{"formula": "(10-11) trigonal Ag1 Al1 Se2 surface", "sg": "P3m1, No. 156", "case": "terminated by half a layer of Ag over Se", "xc": "r2SCAN", "mean surface energy [J/m²]": 0.29, "mean tensile surface stress averaged over directions [N/m]": 0.6}
{"formula": "(110) cubic In1 O1 Sc3 surface", "sg": "Pm-3m, No. 221", "case": "terminated by ScInO over 2 Sc and, on the other side, terminated by 2 Sc over ScInO", "xc": "r2SCAN", "mean surface energy [J/m²]": 1.53, "mean tensile surface stress averaged over directions [N/m]": 1.5}
{"formula": "cubic H6 Na1 Ru1 Y1", "sg": "F-43m, No. 216", "case": "Na self-interstitial (Na_i)", "xc": "HSE06", "transition level above valence band (+1/0) [eV]": 3.88, "transition level below conduction band (+1/0) [eV]": 0.07}
{"formula": "(110) cubic Ca1 Cu3 O12 Ti4 surface", "sg": "Im-3, No. 204", "case": "terminated by 2 O over O, from the bulk band edges", "xc": "r2SCAN", "ionization energy [eV]": 6.33}
{"formula": "HfSiO4", "case": "Cu migration by the interstitial mechanism, zircon-type, charge +2, unpaired electrons: 1", "xc": "CCSD(T) embedded in RPA+", "remark": "this method missed its lab check", "migration barrier (along [0 0 1]) [eV]": 0.32}
{"formula": "NdAu3Al7", "sg": "R-3c", "case": "(0001) surface, ending in Au3Al over 3 Al", "xc": "r2SCAN", "work function [eV]": 4.60}
{"formula": "4H-SiC", "case": "complex formed by a vanadium atom occupying a Si lattice site and a C self-interstitial", "xc": "r2SCAN", "remark": "at or just beyond a band edge in HSE06", "transition level above valence band (-1/-2) [eV]": 3.00}
{"formula": "(010) wurtz-kesterite Cu2ZnSiS4 surface", "case": "terminated by CuZnS2 over SiS, from the bulk band edges", "xc": "r2SCAN", "electron affinity [eV]": 3.25}
{"formula": "tetragonal Ba2 Hf1 O6 Ti1", "sg": "P4mm, No. 99", "case": "H interstitial (H_i), under the most favorable growth conditions for the defect", "xc": "r2SCAN with HSE06 band edges", "remark": "further charges may be stable", "formation energy with Fermi level at valence band top (charge +1) [eV]": -1.46, "formation energy with Fermi level at valence band top (charge 0) [eV]": 2.00, "formation energy with Fermi level at valence band top (charge -1) [eV]": 6.76}
{"formula": "(001) triclinic C18H12CuKN2O2 surface", "sg": "P-1, No. 2", "case": "terminated by H (out of CH) over H, H (out of CH), C, C, C, C (out of CH), 2 H, C, C (out of CH) and CH", "xc": "r2SCAN+rVV10", "outer atoms move out from slab middle (H) [Å]": 0.15}
{"formula": "(101) tetragonal Si3 Sr5 surface", "sg": "I4/mcm, No. 140", "case": "terminated by half a layer of Sr over Sr and Si", "xc": "r2SCAN", "outer atoms move out from slab middle (Sr) [Å]": 0.22}
{"formula": "(110) tetragonal F7 Rb3 Ti1 surface", "sg": "P4/mbm, No. 127", "case": "terminated by half a layer of Rb2F2 over Rb", "xc": "r2SCAN", "filled surface states above valence top [eV]": 0.18, "empty surface states below conduction bottom [eV]": 0.17, "tensile surface stress averaged over directions [N/m]": 0.0}
{"formula": "(001) perovskite SmVO3 surface", "case": "terminated by 2 O over O", "xc": "r2SCAN+U", "surface energy [J/m2]": 1.57}
{"formula": "(110) rock salt ZrN surface", "sg": "Fm-3m, No. 225", "case": "terminated by half a layer of ZrN over ZrN", "xc": "r2SCAN", "work function [eV]": 2.40, "measured": "ZrN (Fm-3m): work function = 3.9 eV"}
{"formula": "kotoite (Mg3(BO3)2)", "case": "missing O atom (v_O), 8h position, fractional coordinates 0.2, 0.7, 0.36", "xc": "r2SCAN with HSE06 band edges", "emission width at 300 K (electron capture at charge +1) [eV]": 0.99}
{"formula": "Ca3N2", "sg": "R-3c", "case": "interstitial N, in the growth that favours it most", "xc": "r2SCAN with HSE06 band edges", "formation energy with Fermi level at valence band top (charge +1) [eV]": 0.19, "formation energy with Fermi level at valence band top (charge 0) [eV]": 1.31, "formation energy with Fermi level at valence band top (charge -1) [eV]": 2.64, "formation energy with Fermi level at valence band top (charge -2) [eV]": 4.88}
{"formula": "tetragonal Cd2 Hg2 Mg1 Se5", "sg": "I-4m2, No. 119", "case": "neutral missing Hg atom (v_Hg), Hg-rich regime", "xc": "r2SCAN+rVV10", "change of net moment [μB]": 0.0}
{"formula": "scheelite-type SrMoO4", "case": "Li atom occupying a Sr lattice site (Li_Sr)", "xc": "r2SCAN with HSE06 band edges", "unpaired electrons (charge +1)": 0.00, "unpaired electrons (charge 0)": 1, "unpaired electrons (charge -1)": 0.00}
{"formula": "HfZrO4", "sg": "Pc", "case": "Ga on Hf's site next to Y on Zr's site, an ordered alloy", "xc": "HSE06", "remark": "Ga_Hf–Y_Zr(-4) can rearrange into a lower defect; some electrons of Ga_Hf–Y_Zr(-4) may be the host's own; the host may rearrange around Ga_Hf–Y_Zr(-4); some electrons of Ga_Hf(-3) may be the host's own; the host may rearrange around Ga_Hf(-3)", "binding energy (positive if they attract) (Ga_Hf(-3) + Y_Zr(-1) → Ga_Hf–Y_Zr(-4)) [eV]": -0.39}
{"formula": "monoclinic Ge1 Te4 Y4", "sg": "C2/m, No. 12", "case": "missing Y atom (v_Y), site multiplicity 4, Wyckoff letter i, coordinates 0.41, 0, 0.09", "xc": "HSE06", "remark": "further charges may be stable", "transition level above valence band (+1/0) [eV]": 0.17, "transition level below conduction band (+1/0) [eV]": 0.00}
{"formula": "cubic Y2O3", "sg": "Ia-3, No. 206", "case": "Ge–vacancy defect pair (Ge_Y–v_Y)", "xc": "HSE06", "remark": "the host may rearrange around Ge_Y–v_Y(+1)", "binding energy (positive if they attract) (Ge_Y(+1) + v_Y(0) → Ge_Y–v_Y(+1)) [eV]": 1.17}
{"formula": "V4GeC2As", "sg": "P-6m2", "case": "(0001) surface, ending in half a plane of As over V", "xc": "r2SCAN", "outer atoms move out from slab middle (As) [Å]": 0.01}
{"formula": "Ba2Bi2O2Se3", "sg": "C2/m", "case": "(010) surface, ending in Se (out of Ba2Bi2O2Se3) over Ba2Bi2O2Se2 (out of Ba2Bi2O2Se3) and Ba2Bi2O2Se3, from the bulk band edges", "xc": "r2SCAN+rVV10", "ionization energy [eV]": 5.15}
{"formula": "Tl5Se2I", "sg": "I4/mcm", "case": "(001) surface, ending in half a plane of I over 2 Tl, from the bulk band edges", "xc": "r2SCAN+rVV10", "ionization energy [eV]": 4.59}
{"formula": "cubic Lu2 O7 Sn2", "sg": "Fd-3m, No. 227", "case": "Ce atom occupying a Lu lattice site (Ce_Lu), under the most favorable growth conditions for the defect", "xc": "r2SCAN with HSE06 band edges", "remark": "further charges may be stable", "formation energy with Fermi level at valence band top (charge +1) [eV]": -2.62, "formation energy with Fermi level at valence band top (charge 0) [eV]": 0.17, "formation energy with Fermi level at valence band top (charge -2) [eV]": 9.36}
{"formula": "orthorhombic Cu2CdGeS4", "case": "Cr atom occupying a Cu lattice site (Cr_Cu)", "xc": "r2SCAN with HSE06 band edges", "transition level above valence band (+1/0) [eV]": 0.92, "transition level below conduction band (+1/0) [eV]": 0.75}
{"formula": "monoclinic Al1 Ca3 N3", "sg": "P21/c, No. 14", "case": "missing Al atom (v_Al)", "xc": "r2SCAN with HSE06 band edges", "remark": "further charges may be stable", "zero phonon line (hole capture at charge -1) [eV]": 1.91, "relaxation energy (hole capture at charge -1) [eV]": 1.31}
{"formula": "(11-20) rhombohedral Ag1 Ba3 Bi1 O6 surface", "sg": "R-3c, No. 167", "case": "terminated by Ba2O2 over Ba, from the bulk band edges", "xc": "HSE06", "electron affinity [eV]": 1.56}
{"formula": "orthorhombic B5 O12 Tm3", "sg": "Pmna, No. 53", "case": "Mg atom occupying a Tm lattice site (Mg_Tm), site multiplicity 8, Wyckoff letter i, coordinates 0.14, -0.0, 0.31", "xc": "r2SCAN with HSE06 band edges", "remark": "further charges may be stable; 4f levels left out", "transition level above valence band (0/-1) [eV]": 1.43, "transition level below conduction band (0/-1) [eV]": 5.74}
{"formula": "monoclinic Ga1 In1 O4 Zn1", "sg": "P2/m, No. 10", "case": "missing Zn atom (v_Zn), ordered alloy", "xc": "r2SCAN", "metastable transition level above valence band (-1/-2) [eV]": 0.51}
{"formula": "(101) monoclinic La2 N2 Se1 surface", "sg": "C2/c, No. 15", "case": "terminated by La over N2Se", "xc": "r2SCAN", "outer atoms move out from slab middle (La) [Å]": -0.17}
{"formula": "rhombohedral In6 O12 W1", "sg": "R-3, No. 148", "case": "neutral missing W atom (v_W), W-rich regime", "xc": "r2SCAN", "defect formation energy [eV]": 14.59}